a-InGaZnO4 (low density, 5.53 g/cc), O atom (bonded to 2 In and 1 Ga; 3.82 Å from the defect) at an O vacancy holding two H (charge +2; as one H on metal and a hydroxyl; the missing O was bonded to 1 In, 1 Ga and 1 Zn; nearest metals Zn at 1.9 Å, In at 2.1 Å, Ga at 2.7 Å, Zn at 3.4 Å and Zn at 3.4 Å) / HSE06 on r²SCAN geometries (remark: such values missed their lab check; a learned potential made the glass) / electric quadrupole coupling constant C_Q of the O-17 nucleus: 3.93 MHz
amorphous mixed oxide of indium, gallium and zinc in the atomic proportions 10:1:1, O atom (bonded to 2 In and 1 Zn; 2.87 Å from the defect) at an O vacancy (charge 0; the missing O was bonded to 3 In; nearest metals In at 2.0 Å, In at 2.1 Å, In at 2.3 Å, In at 2.9 Å and Zn at 3.2 Å) / r2SCAN (remark: such values missed their lab check; a learned potential made the glass; it may ionize in a larger cell) / electric quadrupole coupling constant C_Q of the O-17 nucleus: 4.69 MHz / quadrupole asymmetry parameter η: 0.41
amorphous mixed oxide of indium, gallium and zinc in the atomic proportions 1:3:2, O atom (bonded to 2 Ga and 1 Zn; 2.53 Å from the defect) at an O vacancy holding one H (charge -1; as H on metal; the missing O was bonded to 3 Ga; nearest metals Ga at 1.6 Å, Ga at 1.8 Å, Ga at 2.1 Å, Ga at 3.4 Å and Ga at 3.6 Å) / HSE06 on r²SCAN geometries (remark: such values missed their lab check; a learned potential made the glass; metals trap two of the electrons, and in HSE06 such forms are almost never as stable as charge +1) / electric quadrupole coupling constant C_Q of the O-17 nucleus: 6.39 MHz
amorphous mixed oxide of indium, gallium and zinc in the atomic proportions 4:1:1, O atom (of a hydroxyl; neighbours Zn at 1.99 Å (which has 5 O), Ga at 2.07 Å (5 O), In at 2.24 Å (6 O); H at 1.025 Å; 1.03 Å from the defect) at interstitial H (charge +1; as a hydroxyl; nearest metals Zn at 2.3 Å, In at 2.6 Å, Ga at 2.7 Å, In at 2.7 Å and In at 2.9 Å) / r2SCAN (remark: such values missed their lab check; a learned potential made the glass; includes a lasting rearrangement of the glass) / electric quadrupole coupling constant C_Q of the O-17 nucleus: -2.88 MHz / quadrupole asymmetry parameter η: 0.74
amorphous mixed oxide of indium, gallium and zinc in the atomic proportions 5:1:6, O atom (bonded to 1 In and 3 Zn; 2.53 Å from the defect) at an O vacancy (charge +2; the missing O was bonded to 1 In and 3 Zn; nearest metals Zn at 2.0 Å, In at 2.3 Å, Zn at 2.4 Å, Zn at 2.5 Å and In at 3.6 Å) / HSE06 on r²SCAN geometries (remark: such values missed their lab check; a learned potential made the glass) / electric quadrupole coupling constant C_Q of the O-17 nucleus: 4.10 MHz
amorphous mixed oxide of indium, gallium and zinc in the atomic proportions 1:1:4, O atom (bonded to 1 In and 3 Zn at 1.95 to 2.23 Å), defect-free, quenched sample 3 / r2SCAN (remark: such values missed their lab check; a learned potential made the glass) / electric quadrupole coupling constant C_Q of the O-17 nucleus: -2.10 MHz / quadrupole asymmetry parameter η: 0.40
amorphous In-Ga-Zn oxide (In:Ga:Zn = 2:1:2), O atom (neighbours Ga at 1.87 Å (which has 5 O), Zn at 1.97 Å (4 O), In at 2.23 Å (5 O), In at 2.31 Å (6 O); 2.96 Å from the defect) at an O vacancy (charge 0; the missing O was bonded to 2 In and 2 Zn; nearest metals Zn at 1.6 Å, Zn at 1.7 Å, In at 1.9 Å, In at 2.6 Å and Ga at 3.4 Å) / r2SCAN (remark: such values missed their lab check; a learned potential made the glass) / electric quadrupole coupling constant C_Q of the O-17 nucleus: -1.72 MHz / quadrupole asymmetry parameter η: 0.78
amorphous mixed oxide of indium, gallium and zinc in the atomic proportions 3:1:2, O atom (bonded to 4 Zn at 1.91 to 2.21 Å), defect-free, quenched sample 1 / LAK on r²SCAN geometries (remark: such values missed their lab check; a learned potential made the glass; the sign means little, as η is near 1) / electric quadrupole coupling constant C_Q of the O-17 nucleus: 2.17 MHz
amorphous mixed oxide of indium, gallium and zinc in the atomic proportions 2:1:1, O atom (bonded to 2 In, 1 Ga and 1 Zn; 2.78 Å from the defect) at an O vacancy holding one H (charge +1; as H on metal; the missing O was bonded to 1 In, 1 Ga and 1 Zn; nearest metals Ga at 1.8 Å, In at 2.3 Å, Zn at 2.6 Å, Ga at 3.3 Å and Zn at 3.5 Å) / LAK on r²SCAN geometries (remark: such values missed their lab check; a learned potential made the glass; the sign means little, as η is near 1) / electric quadrupole coupling constant C_Q of the O-17 nucleus: -2.07 MHz
amorphous Ga-Zn oxide (Ga:Zn = 1:2), O atom (bonded to 1 Ga and 3 Zn; 2.86 Å from the defect) at interstitial H (charge -1; as H on metal; nearest metals Zn at 1.6 Å, Zn at 1.7 Å, Zn at 2.9 Å, Ga at 3.0 Å and Zn at 3.2 Å) / HSE06 on r²SCAN geometries (remark: such values missed their lab check; a learned potential made the glass; usually not the lowest form at this charge) / electric quadrupole coupling constant C_Q of the O-17 nucleus: -1.96 MHz
In-Ga-O in the amorphous phase (In:Ga at. ratio 3:1), O atom (bonded to 3 In and 1 Ga at 1.86 to 2.30 Å), defect-free, quenched sample 4 / LAK on r²SCAN geometries (remark: such values missed their lab check; a learned potential made the glass) / electric quadrupole coupling constant C_Q of the O-17 nucleus: -2.24 MHz